Simulation summary

Sc3Cu2Al7 (C2/m), Si substituting for Al (6-fold site), 1 in 21 | MACE-MPA-0 (machine-learned potential) | ΔE_sub 0.2 eV
orthorhombic ZrCaO3 (Pnma), Cd_Zr defect, 1 out of 8 | MACE-MPA-0 (machine-learned potential) | ΔE_sub 9.1 eV
TiBaO3 (C2221), Li_Ti defect (site 1 of 2), 1 out of 6 | SevenNet-0 (machine-learned potential) | ΔE_sub 8.6 eV
Cr3TiC2Si2 (P3m1), N_C defect (next to 3 Cr and 3 Ti), 1 out of 8 | r²SCAN (remark: doubtful: it includes the strain energy of another functional's geometry) | ΔE_sub -1.4 eV
In2Ge2O7 (Fd-3m), Ru substituting for Ge, 1 in 8 | HSE (remark: doubtful: it includes the strain energy of another functional's geometry) | ΔE_sub 2.2 eV
Pt5Ni3Cu8 (C2/m), Au substituting for Pt (site 1 of 3), 1 in 15 | r²SCAN | ΔE_sub 0.5 eV
VGa4O8 (C2/m), Co_Ga defect (4-fold site), 1 out of 8 | r²SCAN+rVV10 | ΔE_sub 2.6 eV
ordered In0.625Ga0.375Te0.25Se0.75 (P1), Cl_Se defect (site 3 of 6), 1 out of 12 | HSE06+D3(BJ) (remark: doubtful: it includes the strain energy of another functional's geometry) | ΔE_sub 1.0 eV
beta-Si3N4, Ir_Si defect, 1 out of 18 | r²SCAN | ΔE_sub 7.8 eV
GaMnGe (P4/nmm), Li_Ga defect, 1 out of 8 | MACE-MPA-0 (machine-learned potential) | ΔE_sub 0.0 eV
In2ZnBa4 (I4/mmm), Al_In defect, 1 out of 8 | SevenNet-l3i5 (machine-learned potential) | ΔE_sub 1.0 eV
ordered In0.875Al0.125As (I-4m2), Zn_In defect (site 2 of 2), 1 out of 14 | PET-OMAD-S+D3(BJ) (machine-learned potential) | ΔE_sub 0.3 eV